| Crystal | Case | Functional | Remark | Result |
|---|---|---|---|---|
| zircon (ZrSiO$_{4}$) | La-on-Zr substitution, total magnetic moment 1 μB for q = 0 and 0 μB for q = -1 | HISS | such values missed their lab check | reorganization energy in charge state 0, from the optimized geometry of charge state -1 1.01 eV; Huang-Rhys parameter for charge state 0, from the relaxed geometry of charge state -1 24; effective harmonic phonon energy of the q = 0 potential energy curve in the 0/-1 configuration coordinate diagram 34 meV; reorganization energy in charge state -1, from the optimized geometry of charge state 0 1.82 eV; Huang-Rhys parameter for charge state -1, from the relaxed geometry of charge state 0 44; effective harmonic phonon energy of the q = -1 potential energy curve in the 0/-1 configuration coordinate diagram 37 meV |
| aqueous conversion of [Sc(C4H5O6)(H2O)6]²⁺ (dodecahedral, singlet, ligand bound by 1 alcohol OH and 1 carboxyl O, protonated at alcohol O, carboxyl O and coordinated alcohol O) to [Sc(C4H5O6)(H2O)5]²⁺ (square antiprismatic, singlet, ligand bound by 1 alcohol OH and 2 carboxyl O, protonated at alcohol O, carboxyl O and coordinated alcohol O) | balanced by liquid water; ligand, in any protonation state: L-tartrate | LC-ωPBE-D3(BJ)/SMD//B3LYP-D4 with no outer waters | not checked against measurements | standard Gibbs energy change (ΔG°, 25 °C) -3.3 kJ/mol |
| NiCp(NO) adsorbed on Ni/Si-terminated NiSi(111) precovered with 4.3 I per nm² | cell cross-section 1.16 nm^2 | rev-vdW-DF2 | the layer rearranges into a higher form than its reference, and a lower one may exist | net QTAIM charge on the adsorbate -1.96 e; adsorption-induced work function shift Δφ -0.21 eV; highest harmonic wavenumber of the adsorbate 3157 1/cm |
| Ia-3 phase of In$_{2}$O$_{3}$ with phosphorus incorporated at 3.12% of its indium sites (9.5×10²⁰ dopants per cm³) | neutral dopant in a periodic supercell, site coordinated by 6 O, undoped r2SCAN lattice parameters, site symmetry 2, without SOC | HSE06 on r2SCAN geometries | this method missed its lab check | Fermi energy measured from the top of the valence band 4.076 eV; increase in the optical gap ΔE$_{g}$,opt 1.516 eV; electron Drude effective mass 0.434 m0; bare free-carrier plasmon energy 2.46 eV |